DFT results

cyclo-C(CHCH2)CHCHCHCHCH adsorbed on Mo(321) by rev-vdW-DF2 → zero-point energy change on adsorption -0.13 eV, net Bader charge on the adsorbate -1.52 e, work function change on adsorption (one adsorbate per 1.11 nm²) -0.53 eV, highest harmonic wavenumber of the adsorbate 3051 cm-1
Al(CH3)2Cl adsorbed on Ru(0001) by rev-vdW-DF2 (remark: some starts fell apart, so it may be short-lived) → zero-point energy change on adsorption -0.02 eV, net Bader charge on the adsorbate 0.26 e, work function change on adsorption (one adsorbate per 1.02 nm²) -0.72 eV, highest harmonic wavenumber of the adsorbate 3010 cm-1
MoOBr2 on the Mo/Si-terminated (110) surface of tetragonal MoSi2 by rev-vdW-DF2 → zero-point energy change on adsorption 0.04 eV, net Bader charge on the adsorbate -1.84 e, work function change on adsorption (one adsorbate per 1.25 nm²) 0.38 eV, highest harmonic wavenumber of the adsorbate 518 cm-1
Si(CH3)3(OC(CF3)(CHC(CF3)(O)))/Ir(111) by rev-vdW-DF2 → zero-point energy change on adsorption -0.03 eV, net Bader charge on the adsorbate -0.67 e, work function change on adsorption (one adsorbate per 1.61 nm²) -0.53 eV, highest harmonic wavenumber of the adsorbate 3069 cm-1